| Compound | Space group | Case | Functional | Remark | Result | observed |
|---|---|---|---|---|---|---|
| pseudocubic cadmium indium selenide | - | - | SevenNet-l3i5 (machine-learned potential) | - | average volume per atom 30.4 A^3/atom | - |
| RbLiBr$_2$ (rubidium lithium bromide) | Immm | - | DFT-r2SCAN | without LO-TO splitting | maximum zone-center phonon frequency (no LO-TO splitting) 371 cm⁻¹ | - |
| MnCo$_2$CuN (manganese cobalt copper nitride) | P4/mmm | - | DFT-r2SCAN | - | calculated electronic band gap 0.00 eV | - |
| silica (SiO$_2$) | Ibam | - | DFT (LDA) | doubtful: it includes the strain energy of another functional's geometry | E$_f$ -3.03 eV atom⁻¹ | SiO2 (phase not stated): formation enthalpy -217.5 kcal/mol (298 K, rotating bomb calorimetry) |
| intermetallic La$_2$InAl | Fm$\bar{3}$m | - | DFT-r2SCAN | - | average volume per atom 29.5 A^3/atom | - |
| intermetallic ZrPd$_2$Au | I4/mmm | at 10 GPa | DFT-PBEsol | - | D(E) averaged from about 0.2 eV below to about 0.2 eV above E$_F$ 0.310 states/eV per atom; average band velocity magnitude at E$_F$ 6.095 10⁵ m/s | - |
| Li3PSe4 | Pmn21 | at 3 GPa | r²SCAN+D3(BJ) | - | ε$_∞$ (isotropic average) 4.842; static refractive index n(0) averaged over directions 2.200 | - |
| intermetallic MgMoPd$_6$ | P4/mmm | - | PET-OMAD-S (machine-learned potential) | - | frequency of the lowest Γ-point optical mode (negative values denote imaginary frequencies) 110.5 cm⁻¹ | - |